- zinc fluoride (ZnF$_{2}$) (P3$_{1}$21): DFT-PBE formation energy from the elements -2.21 eV per atom [measured: ZnF2 (P42/mnm): formation enthalpy -2.544 eV/atom (298 K)]
- CsNaTe (P4/nmm): DFT-r2SCAN formation energy from the elements -1.24 eV per atom
- rubidium chloride (RbCl) (Pm$\bar{3}$m): r2SCAN0 formation energy from the elements -2.23 eV per atom [measured: RbCl (Fm-3m): formation enthalpy -430.5 kJ/mol (298 K)]
- BaCaI$_{3}$ (Cmc2$_{1}$): r2SCAN+rVV10 formation energy from the elements -1.73 eV per atom